Simulation summary

According to r2SCAN, Nb₂AuC (space group P6₃/mmc) has a N(E) within ~0.2 eV of E_F of 0.514 states/eV per atom. According to LDA (VWN), Li2PdSb (space group F-43m) has a N(E) within ~0.2 eV of E_F of 0.310 states/eV per atom and an average Fermi velocity of 8.122 10⁵ m/s. At the r2SCAN level, Ca2GeTe2F2 (space group P-4m2) shows a lowest zone-center optical phonon frequency (negative if imaginary) of 30.62 cm⁻¹. At the LDA+SOC level, Pd₂Se₂IBr₃ (space group Pm) (remark: doubtful: it includes the strain energy of another functional's geometry) shows a formation energy of -0.49 eV/atom. At the MACE-MPA-0 (machine-learned potential) level, SrMgS2O8 (space group P-3m1) shows a G_VRH of 25.18 GPa, a Young's modulus E in the Hill approximation of 65.00 GPa, an elastic stiffness constant C11 of 109.2 GPa, an elastic stiffness constant C12 of 61.10 GPa, an elastic stiffness constant C13 of 22.50 GPa and an elastic stiffness constant C33 of 66.51 GPa. According to LDA, TiNb2C2 (space group Immm) has a volume per atom of 12.4 Å3/atom. According to SCAN+rVV10, A15 Ta₃Au (+1% strain along [001], no Poisson relaxation) has a N(E) within ~0.2 eV of E_F of 1.365 states/eV per atom, an E_strained − E_unstrained of 2.021 meV/atom and a σ_uniaxial (tensile > 0) of 4.169 GPa. At the HSE12s level, HfZrSnS₆ (space group P312) shows a calculated direct band gap of 1.729 eV. At the HSE06 level, Mg₂SnPbS₂Se₂ (space group Cm) (+2% strain along [001], no Poisson relaxation) shows a calculated direct band gap of 1.952 eV. According to r2SCAN+rVV10, Rb₂ZnGeSe₄ (space group I4̄2m) (biaxially strained by -2% in the (100) plane) has a calculated direct band gap of 2.384 eV. According to r2SCAN+D3(BJ)-ATM+SOC, In₃GaP₃Sb (space group Cm) has a formation energy of -0.28 eV/atom. At the AM05 level, Au2Te2Se (space group C2/m) shows a volume per atom of 23.0 Å3/atom. At the r2SCAN+D3(BJ)-ATM level, GaAlS₂Se (space group Cm) shows an average high-frequency dielectric constant of 5.280 and a mean long-wavelength refractive index of 2.298. At the r2SCAN level, Ba₂As (space group I4/mmm) (remark: without LO-TO splitting) shows a highest optical phonon frequency at Γ of 139 cm⁻¹. At the mBEEF level, KLi₂Sb (space group R3̄m) shows a calculated bandgap energy of 1.29 eV. According to r2SCAN, InVO4 (space group Cmcm) (-0.75% biaxial strain in the (100) plane) has a longest O bond length in the first coordination shell of 1.773 Å and a lattice strain perpendicular to the (100) planes of 0.515 %.